DFT results

Task: estimate the r²SCAN result for the rhombohedral Sc₂Cu₁₇ (123̄2) surface in R3̄m, no. 166.
Answer: surface energy 1.59 J/m2